| compound | space group | case | method | remark | surface formation energy [J m-2] |
|---|---|---|---|---|---|
| SmMg₂Ga₄ intermetallic | #71 | (013) face | DFT-r2SCAN | - | 0.87 |
| chalcopyrite-type NaPN₂(001) surface | - | - | DFT-r2SCAN | - | 1.87 |
| strontium niobium nitride (Sr₂NbN₃) | #15 | (010) face | r2SCAN+rVV10 | - | 0.91 |
| AgBSe2 | I-42d | (102) surface | DFT-r2SCAN | - | 0.27 |
| calcium copper silicide (Ca₅CuSi₃) | #193 | (202̄1) face | DFT-r2SCAN | perhaps lowered by a distortion | 0.45 |
| Zr₆Tc₅Au intermetallic | #71 | (123) face | DFT-r2SCAN | - | 2.27 |
| CdAlSbTe(011̄8) surface | #160 | - | DFT-r2SCAN | - | 0.43 |
| manganese copper antimonide (MnCuSb₂) | #164 | (112̄2) face | DFT-r2SCAN | - | 0.69 |
| CaAl₂SiN₄(102) surface | #121 | - | DFT-r2SCAN | - | 1.79 |
| RuC₄O₄ (ruthenium tetracarbonyl) | #72 | (110) face | r2SCAN+rVV10 | - | 0.09 |
| AuCu3-type YbIn₃(111) surface | - | - | DFT-r2SCAN | - | 0.78 |
| thallium palladium selenide (Tl₂Pd₃Se₄) | #69 | (001) face | DFT-r2SCAN | - | 0.11 |
| barium iridium nitride (Ba₃IrN₃) | #176 | (202̄1) face | r2SCAN+rVV10 | - | 0.74 |
| strontium dysprosium oxide (SrDy₂O₄) | #62 | (001) face | DFT-r2SCAN | - | 1.02 |
| RbLa2Ti2TaO10 | P4mm | (001) surface | DFT-r2SCAN | - | 0.31 |
| Ba3Cu4As4 | C2/m | (10-1) surface | DFT-r2SCAN | - | 0.66 |
| In4SnSe8 | P-4 | (100) surface | r2SCAN+rVV10 | - | 0.57 |
| LaNi₂In₂ intermetallic | #129 | (211) face, no spin | DFT-r2SCAN | - | 1.12 |
| Ba2CuScO4 | P4/mmm | (101) surface | DFT-r2SCAN | - | 0.89 |
| TaAl | P4/mmm | (201) surface | DFT-r2SCAN | - | 2.30 |
| β-Nb2N | P-31m | (11-21) surface | DFT-PBEsol | - | 2.54 |
| zirconium nitride (Zr₄N) | #10 | (001) face | DFT-r2SCAN | - | 1.84 |
| orthorhombic triiron boride(001) surface | - | - | DFT-r2SCAN | - | 2.64 |
| calcium bismuth fluoride (Ca₂BiF) | #14 | (102̄) face | r2SCAN+rVV10 | - | 0.56 |
| HfZn2Ga | P4/mmm | (001) surface | r2SCAN+rVV10 | - | 1.92 |
| Cr₄AlB₆ MAB phase(081) surface | - | - | DFT-r2SCAN | - | 2.27 |
| CaCdPb | P-62m | (21-31) surface | DFT-r2SCAN | - | 0.68 |
| Pm₃Er intermetallic | #194 | (101̄0) face | DFT-r2SCAN | - | 1.00 |
| Ta3SiN | Cmcm | (130) surface | DFT-r2SCAN | - | 1.57 |
| La4SiO2 | R-3m | (0001) surface | r2SCAN+rVV10 | - | 0.88 |
| Zr3Ga5 | Cmcm | (110) surface | DFT-r2SCAN | - | 1.52 |
| CrB-type ZrPt(110) surface | - | - | r2SCAN+rVV10 | - | 2.22 |